{"compound": "Ni3Ag3TeO8", "space_group": "C2/m, No. 12", "method": "DFT (PBEsol)", "density of states within about 0.4 eV of the Fermi energy [states/eV per atom]": 0.261, "maximum local spin moment [μ_B]": 1.318}
{"compound": "WNb3HfC5", "space_group": "R3m, No. 160", "system": "substitutional Ti on the W site (Ti_W), 1 in 4", "method": "r2SCAN+SOC", "density of states within about 0.4 eV of the Fermi energy [states/eV per atom]": 0.296}
{"compound": "La6In2NO", "space_group": "Fm-3m", "system": "Sn substituting for In, 1 in 8", "method": "DFT (PBEsol)", "remark": "doubtful", "density of states within about 0.4 eV of the Fermi energy [states/eV per atom]": 0.579}
{"compound": "ScGeSe", "space_group": "P4/nmm, No. 129", "method": "v2-sregTM", "density of states within about 0.4 eV of the Fermi energy [states/eV per atom]": 0.375}
{"compound": "Fe8Ga", "space_group": "Immm", "method": "HSE06 hybrid DFT", "density of states within about 0.4 eV of the Fermi energy [states/eV per atom]": 0.344, "spin polarisation of the electronic states near the Fermi level [%]": -35.98, "maximum local spin moment [μ_B]": 2.915}
{"compound": "AlGa3Zn4Ca2", "space_group": "C222, No. 21", "method": "HSEsol", "density of states within about 0.4 eV of the Fermi energy [states/eV per atom]": 0.287}
{"compound": "Al9NiMo2", "space_group": "P1, No. 1", "system": "neutral missing Al atom (v_Al) (site 4 of 5), 36-atom cell", "method": "MS-B86bl", "density of states within about 0.4 eV of the Fermi energy [states/eV per atom]": 0.466}
{"compound": "ZnZr2Y", "space_group": "P4mm, No. 99", "system": "neutral missing Zr atom (v_Zr) (next to 1 Y, 4 Zn and 8 Zr), 32-atom cell", "method": "r2SCAN meta-GGA", "density of states within about 0.4 eV of the Fermi energy [states/eV per atom]": 0.956}
{"compound": "TaNb2CN2", "space_group": "P-6m2", "system": "O substituting for N (next to 3 Nb and 3 Ta), 1 in 16", "method": "DFT (PBEsol)", "density of states within about 0.4 eV of the Fermi energy [states/eV per atom]": 0.312}
{"compound": "hexagonal WC", "space_group": "P-6m2", "system": "Zr substituting for W, 1 in 18", "method": "HSE06 hybrid DFT", "density of states within about 0.4 eV of the Fermi energy [states/eV per atom]": 0.187}
{"compound": "V3Zn2O8", "space_group": "C2/m, No. 12", "system": "neutral vanadium-on-Zn antisite defect, 26-atom cell", "method": "DFT (PBEsol)", "remark": "doubtful: the moment doesn't fit the electron count, so bands are partly filled on this k-mesh", "density of states within about 0.4 eV of the Fermi energy [states/eV per atom]": 0.481, "spin polarisation of the electronic states near the Fermi level [%]": 45.71, "net μ_spin per cell [μ_B]": 4.898, "maximum local spin moment [μ_B]": 1.114}
{"compound": "CoRuMoSi3", "space_group": "R3m, No. 160", "method": "HSEsol", "density of states within about 0.4 eV of the Fermi energy [states/eV per atom]": 0.254}